Calculated properties

Crystal  Symmetry  Functional  Theoretical bandgap energy [eV]
triclinic AsGa6P3Sb2  P1  GGA-PBE  0.61